DFT results

a V_O complex with 2 N replacing 2 neighboring O, near the a-HfO2/a-In2O3 interface (5.4 Å deep in a-HfO2, measured from interface 1) was studied in DFT-HSE06 (remark: one site in one model; this method missed its lab check), where its isotropic N-14 hyperfine coupling of the atom with the most spin (charge state +3) equals 21.7 MHz.